LDA run on tetragonal TlInCd₂F₄Cl₂ [I4mm], external pressure of 2 GPa finished: calculated band gap = 1.0 eV
r2SCAN+SOC run on tetragonal AgIn₂AsTe₂ [I4̄m2] finished: formation energy = -0.4 eV/atom